DFT results

DFT-LDA gives the (100) facet of PtPd8Zn2 [C2/m, monoclinic] (20.1 Å thick film) a workfunction of 4.82 eV.
MS2 gives HfZr2AuN [P4/mmm, tetragonal] a near-Fermi-level density of states (DOS, window half-width ≈ 0.4 eV) of 0.622 states/eV per atom.
r²SCAN predicts that monoclinic Pb2CoTeO6 [C2/m, monoclinic] has an a-axis lattice constant of 9.716 Å, a unit-cell edge length b of 5.672 Å and a cell length c of 5.777 Å.
MS0 gives TiCrP8 [C2, monoclinic] a magnetic moment of 0.17 Bohr magnetons per atom.
HSE predicts that the (100) facet of Cs2NiH4 [I4/mmm, tetragonal] (12.2 Å thick film) has a calculated electronic band gap of 2.68 eV.
r²SCAN+rVV10 predicts that an iron-for-iridium substitution (FeIr) (next to 7 Ir and 5 Ti) in TiIr2 [C2/m, monoclinic] (1 out of 24) (remark: doubtful: it includes the strain energy of another functional's geometry) has a ΔE_sub of 1.07 eV.
rVV10 predicts that Pt3TeSe5 [R3, rhombohedral] has a near-Fermi-level density of states (DOS, window half-width ≈ 0.2 eV) of 0.286 states/eV per atom, an isotropic shear modulus μ (Hill approximation) of 29.63 GPa, a Young's modulus E in the Hill approximation of 75.00 GPa, an elastic stiffness constant C11 of 152.7 GPa, an elastic stiffness constant C12 of 51.73 GPa and an elastic stiffness constant C13 of 34.14 GPa.
HSE predicts that the (001) facet of VSiO3 [C2/c, monoclinic] (7.4 Å thick film) (remark: not the ground state) has a calculated electronic band gap of 0.26 eV.
GGA-PBEsol gives a lead-for-bismuth substitution (PbBi) in Au2SnBi [P-6m2, hexagonal] (1 out of 8) a near-Fermi-level density of states (DOS, window half-width ≈ 0.4 eV) of 0.406 states/eV per atom.
GGA-PBEsol predicts that Fe10CoNi [P-1, triclinic] (remark: doubtful: it relaxed to a cell whose proportions differ from the given one's by over 8%) has a magnetic moment of 2.23 Bohr magnetons per atom.
SOGGA gives the (10-11) facet of LiCo6Ge6 [P6/mmm, hexagonal] (11.2 Å thick film) a near-Fermi-level density of states (DOS, window half-width ≈ 0.2 eV) of 0.703 states/eV per atom.
GGA-PBEsol gives the (010) surface of TaCo2B4 [Immm] (7.8 Å film) a γ_surf of 3.83 J/m2.